First-principles data

RPBE-D3//r2SCAN+rVV10 predicts that tricarbonyl(1,3-cyclohexadiene)ruthenium adsorbed on amorphous SiO2 with 4.1 Si-CH3 per nm² (molecular adsorbate, areal density 0.69 nm⁻²) (remark: not checked against measurements; one small patch, and a learned potential made the glass) has an adsorption energy (negative if bound) of -0.63 eV.
RPA+rSE@PBEsol//r2SCAN+rVV10 predicts that CH4 adsorbed on Si(100)-(2×1), with one OH and one H on each dimer, and every OH on the same side of the row (coverage 0.85 per nm², intact) (remark: not checked against measurements) has an adsorption energy (negative if bound) of -0.13 eV.